Computed values

At the DFT (PBE) level, hcp Ag shows a computed E_gap of 0.0 eV. Measurements on Ag (Fm-3m) find a band gap of 0 eV (a metal, no gap). According to revPBE, Si3Sn [P-4m2] has a computed E_gap of 0.3 eV.